We ran r2SCAN with spin–orbit coupling on the strontium iron gold oxide Sr2FeAuO6 [No. 12] and found that its Fe orbital moment for magnetization along the b axis is 0.012 Bohr magnetons and its m_orb(Fe) for M ∥ [2 0 −1] is 0.013 Bohr magnetons.
When MoN on Ge(111) is calculated with DFT-r2SCAN, the interface energy per unit area is 0.56 J/m^2.